Calculated properties

- zinc blende SiGe (space group F-43m), neutral V(Ge) defect, calculated in a cell of 32 atoms: r2SCAN+rVV10 (remark: doubtful: the moment doesn't fit the electron count, so bands are partly filled on this k-mesh) calculated E_gap (HOMO-LUMO) 0.000 eV
- HgZnSSe (space group P3m1), I substituting for Se (site 2 of 3), 1 in 9: PBEsol calculated E_gap (HOMO-LUMO) 0.000 eV
- Ge3Si5 (space group Pm), C(Ge) defect (site 2 of 3), on 1 of 12 sublattice sites: GFN1-xTB (tight binding) calculated E_gap (HOMO-LUMO) 0.000 eV
- PbCdSeTe (space group R3m), neutral Se-on-Te antisite, under +3% of biaxial strain in the (0001) plane (on the ordered crystal's own axes), 28-atom cell: LDA calculated E_gap (HOMO-LUMO) 0.039 eV